Simulation summary

TASK gives the (1 0 1) facet of YB₂C₂ in I4/mcm (6.4-Å-thick slab) a calculated band gap of 0.00 eV. When bulk YB2C2 (phase not stated) is measured, the band gap is 0 eV (a metal, no gap).
r2SCAN meta-GGA predicts that a neutral Si interstitial in CaIrPtSi2 in P4/nmm (30-atom cell, from the pure elements) (remark: doubtful) has an E_f of 2.97 eV.
r²SCAN+D4 gives substitutional P on the O site (site 3 of 4) in LiHZnCO₄ in Pmn2₁ (1-in-16 replacement) a total magnetization of the cell of 1 μB and a largest on-site spin moment of 0.263 μB.
DFT (PBEsol) predicts that InGaAl₂S₆ in R3 has an enthalpy of formation of -0.84 eV/atom.
DFT (PBEsol) predicts that the (1 1 0) facet of Ta₂MnRu in P4/mmm (8.7-Å-thick slab) has an average nearest-neighbor distance of 2.564 Å, a distance between the top and bottom atomic planes of the slab of 6.577 Å and a smallest interatomic separation of 2.443 Å.
HISS predicts that the (101) surface of TiRu5Si4 in P4/mmm (8.6 Å film) has a work function of 4.09 eV.
HSE06 hybrid DFT gives the (100) surface of HfTi2Si2 in P4/mbm (10.3 Å film) a calculated band gap of 0.00 eV.
HSE06 hybrid DFT predicts that the (1 1 0) facet of Cu₂O in Cmcm (13.1-Å-thick slab) has a calculated direct gap Eg,dir of 2.011 eV. As measured, bulk Cu2O (cuprite, Pn-3m) has a band gap of 2.1 eV.